[r²SCAN+U] Ac2PuO6 (Pnnm): ΔE_hull = 81 meV per atom, volumetric mass density = 7.31 g/cm3
[r2SCAN meta-GGA] TiTaMoRu (P4mm): unscreened intraband plasma energy = 5.72 eV, lowest principal unscreened plasma frequency = 5.26 eV, lowest bulk plasmon energy = 11.19 eV, solar absorptivity of the opaque material = 39 %, visible transmittance T_vis at a film thickness of 10 nm = 15 %, width of the hyperbolic region = 0.00 eV